In2CoZr6 (P-62m), tantalum atom occupying a zirconium lattice site (TaZr) (13-fold site), 1-in-18 replacement by optB88-vdW → density of electronic states g(E) within roughly 0.4 eV on either side of the Fermi level 1.139 states/eV per atom